DFT results

According to PW6B95-D3(BJ)//ωB97X-D3(BJ), gaseous Mo((CH3)3CNH)I3 (remark: the singlet is spin-contaminated, so the true gap may be twice this) has an energy of the singlet relative to the triplet of 28.1 kJ/mol.
At the PBE0-D3(BJ)//ωB97X-D3(BJ) level, gaseous Ni(N(CH3)2)Cl (remark: the singlet is spin-contaminated, so the true gap may be twice this) shows an energy of the singlet relative to the triplet of 34.3 kJ/mol.